First-principles data

Compound	Symmetry	Method	Result
Rb4AgAuBi2	C2/m	r²SCAN with spin–orbit coupling	valence spin splitting 0.00 meV; valence spin splitting coefficient α 0.00 eV Å; conduction spin splitting 0.00 meV; conduction spin splitting coefficient α 0.00 eV Å
Na2PbHgCl6	R3	r²SCAN with spin–orbit coupling	valence spin splitting 4 meV; valence spin splitting coefficient α 0.07 eV Å; conduction spin splitting 12 meV; conduction spin splitting coefficient α 0.26 eV Å
BaSr(SO4)2	P-3m1	r²SCAN with spin–orbit coupling	valence spin splitting 0.00 meV; valence spin splitting coefficient α 0.00 eV Å; conduction spin splitting 0.00 meV; conduction spin splitting coefficient α 0.00 eV Å
C13H10N2O6	P-1	r²SCAN with spin–orbit coupling	valence spin splitting 0.00 meV; valence spin splitting coefficient α 0.00 eV Å; conduction spin splitting 0.00 meV; conduction spin splitting coefficient α 0.00 eV Å
NASICON-type KZr2(AsO4)3	-	r²SCAN with spin–orbit coupling	valence spin splitting 0.00 meV; valence spin splitting coefficient α 0.00 eV Å; conduction spin splitting 0.00 meV; conduction spin splitting coefficient α 0.00 eV Å
AgNbBr6	R-3	r²SCAN with spin–orbit coupling	valence spin splitting 0.00 meV; valence spin splitting coefficient α 0.00 eV Å; conduction spin splitting 0.00 meV; conduction spin splitting coefficient α 0.00 eV Å
bismuth oxide (Bi2O3)	R-3c	r²SCAN with spin–orbit coupling	valence spin splitting 0.00 meV; valence spin splitting coefficient α 0.00 eV Å; conduction spin splitting 0.00 meV; conduction spin splitting coefficient α 0.00 eV Å
K2NaZnH5	I4/mcm	r²SCAN with spin–orbit coupling	valence spin splitting 0.00 meV; valence spin splitting coefficient α 0.00 eV Å; conduction spin splitting 0.00 meV; conduction spin splitting coefficient α 0.00 eV Å
KInCl2	P4/mmm	r²SCAN with spin–orbit coupling	valence spin splitting 0.00 meV; valence spin splitting coefficient α 0.00 eV Å; conduction spin splitting 0.00 meV; conduction spin splitting coefficient α 0.00 eV Å
ZnInSnCl5	C2/c	r²SCAN with spin–orbit coupling	valence spin splitting 0.00 meV; valence spin splitting coefficient α 0.00 eV Å; conduction spin splitting 0.00 meV; conduction spin splitting coefficient α 0.00 eV Å
AcWN3	R3c	r²SCAN with spin–orbit coupling	valence spin splitting 0.00 meV; conduction spin splitting 310 meV
K2CeCu2S4	C2/m	r²SCAN with spin–orbit coupling	valence spin splitting 0.00 meV; valence spin splitting coefficient α 0.00 eV Å; conduction spin splitting 0.00 meV; conduction spin splitting coefficient α 0.00 eV Å
Sr3Bi2Se6	R-3m	r²SCAN with spin–orbit coupling	valence spin splitting 0.00 meV; valence spin splitting coefficient α 0.00 eV Å; conduction spin splitting 0.00 meV; conduction spin splitting coefficient α 0.00 eV Å
RbLiScF5	C2/c	r²SCAN with spin–orbit coupling	valence spin splitting 0.00 meV; valence spin splitting coefficient α 0.00 eV Å; conduction spin splitting 0.00 meV; conduction spin splitting coefficient α 0.00 eV Å
silica (SiO2)	C222	r²SCAN with spin–orbit coupling	valence spin splitting 0.00 meV; conduction spin splitting 0.00 meV
Sr2(BO3)Br	P-3m1	r²SCAN with spin–orbit coupling	valence spin splitting 0.00 meV; valence spin splitting coefficient α 0.00 eV Å; conduction spin splitting 0.00 meV; conduction spin splitting coefficient α 0.00 eV Å
Sn4Te3S	Pmn2_1	r²SCAN with spin–orbit coupling	valence spin splitting 0.00 meV; conduction spin splitting 73 meV
Sr5Ca3Te8	R-3m	r²SCAN with spin–orbit coupling	valence spin splitting 0.00 meV; valence spin splitting coefficient α 0.00 eV Å; conduction spin splitting 0.00 meV; conduction spin splitting coefficient α 0.00 eV Å
NaNS2O4F2	P2_1/c	r²SCAN with spin–orbit coupling	valence spin splitting 0.00 meV; valence spin splitting coefficient α 0.00 eV Å; conduction spin splitting 0.00 meV; conduction spin splitting coefficient α 0.00 eV Å
BaZr4(AsO4)6	R-3	r²SCAN with spin–orbit coupling	valence spin splitting 0.00 meV; valence spin splitting coefficient α 0.00 eV Å; conduction spin splitting 0.00 meV; conduction spin splitting coefficient α 0.00 eV Å
BaSrCu2S2F2	P4mm	r²SCAN with spin–orbit coupling	valence spin splitting 0.00 meV; conduction spin splitting 0.00 meV
NaAuBr4	P21/c	r²SCAN with spin–orbit coupling	valence spin splitting 0.00 meV; valence spin splitting coefficient α 0.00 eV Å; conduction spin splitting 0.00 meV; conduction spin splitting coefficient α 0.00 eV Å
Sr3CaPa2N6	C2/m	r²SCAN with spin–orbit coupling	valence spin splitting 0.00 meV; valence spin splitting coefficient α 0.00 eV Å; conduction spin splitting 0.00 meV; conduction spin splitting coefficient α 0.00 eV Å
Ba4TiP4	P-43n	r²SCAN with spin–orbit coupling	valence spin splitting 0.00 meV; conduction spin splitting 0.00 meV